Simulation summary

According to r²SCAN+D3(BJ), C2HCl5 (space group Pnma) (at 1.5 GPa) has a calculated band-gap energy of 4.7 eV. According to revPBE0, HfCa2O4 (space group I4/mmm, tetragonal) (P = 15 GPa) has a calculated band-gap energy of 5.9 eV. According to B3LYP, BiSrO3 (space group P2_1/c, monoclinic) ([100], [010] shear strain component = +1.5%) has a calculated band-gap energy of 1.9 eV. According to optB86b-vdW, Al2CoIr2 (space group I4/mmm, tetragonal) has an average DOS within approximately ±0.2 eV of the Fermi level of 1.222 states/eV per atom, a degree of spin polarisation around E_F of -63.89 % and a maximum local spin moment of 1.758 μB. According to PBEsol, MgZn2Se2Te (space group P3m1) has a reciprocal of the direction-averaged inverse hole effective mass of 0.307 m_0. According to HSE06, Al2CoSeO8 (space group Cmmm, orthorhombic) (at the lattice parameters of CoAl2TeO8) has a maximum local spin moment of 0.911 μB. According to r2SCAN, PbSnSi6C4Ge4 (space group Amm2, orthorhombic) has a V/N of 17 Å^3/atom. At the PBEsol level, GaB4AsSb4 (space group Cm, monoclinic) (-3.6% (001) biaxial strain, out-of-plane dimension fixed) shows an average DOS within approximately ±0.2 eV of the Fermi level of 0.106 states/eV per atom, an energy difference ΔE with respect to the unstrained lattice of 36.07 meV per atom and a mean biaxial stress (tension positive) of -8.890 GPa. At the optB88-vdW level, Ga2SeSTe (space group Cc, monoclinic) (remark: doubtful) shows a CBM effective mass of 0.41 m_0. At the DD-r²SCANH level, CdMgSe2 (space group Amm2, orthorhombic) (+1% (100) biaxial strain, out-of-plane dimension fixed) shows a calculated band-gap energy of 2.9 eV. According to r2SCAN, PdNi3Ge2 (space group P4mm) has a spectral reflectance at 589 nm of 54.35 %, an optical constant n at 589 nm of 3.036, a k (589 nm) of 3.212, an optical constant n at 193 nm of 1.504 and a k (193 nm) of 1.902. According to PET-MAD-S 1.6+D3(BJ) (machine-learned potential), C6F4Cl2 (space group P2_1/c, monoclinic) has an E_f of -0.7 eV/atom.